Computed values

Compound  Symmetry  Theory  Result
Ba2 Cl1 Cs1 S4 Sn1  No. 140  r2SCAN+rVV10  C11 53.9 GPa; C12 18.5 GPa; C13 25.4 GPa; C33 78.7 GPa; C44 26.5 GPa; C66 19.4 GPa
Ir1 Y1 Zn1  No. 63  r²SCAN  ε_1 at 633 nm -1.0; imaginary permittivity ε″ at 633 nm 15
Nb2 Ni1 Se5  No. 63  r2SCAN+rVV10  principal EFG component V_zz at the Ni site -3.41 ×10²¹ V/m²; EFG asymmetry parameter η at the Ni site 0.60; modulus of the nickel nuclear quadrupole coupling e²Qq/h 13.4 MHz; highest NQR transition frequency for Ni 7.07 MHz; principal EFG component V_zz at the Nb site -4.02 ×10²¹ V/m²; EFG asymmetry parameter η at the Nb site 0.53
W2Cr3Si  R-3m  r²SCAN  principal EFG component V_zz at the W site -8.28 ×10²¹ V/m²; EFG asymmetry parameter η at the W site 0.05; principal EFG component V_zz at the Cr site 4.44 ×10²¹ V/m²; EFG asymmetry parameter η at the Cr site 0.87; modulus of the chromium nuclear quadrupole coupling e²Qq/h 16.1 MHz; highest NQR transition frequency for Cr 9.00 MHz
Ca1 Sr5 Zn6  No. 65  r²SCAN  ε_2^inter(3 eV) 3.9; ε_2^inter(5 eV) 4.4
C14H18N2O5Zn  No. 15  r2SCAN+rVV10  C11 85.3 GPa; C12 28.9 GPa; C13 28.1 GPa; C22 46.5 GPa; C23 16.1 GPa; C33 50.5 GPa
Al4 Au3 Ir1 La2  No. 115  r²SCAN  electronic DOS at the Fermi energy 0.52 per eV per atom
K1 O3 Ti1 Tl1  No. 15  r²SCAN  m_e* (DOS) 1.1 mₑ; conduction-band effective DOS at 300 K 2.8e+19 per cm³; ΔE to next CB 0.09 eV; effective hole mass 1.3 mₑ; hole DOS effective mass 3.5 mₑ; effective density of states in the valence band at 300 K 1.6e+20 per cm³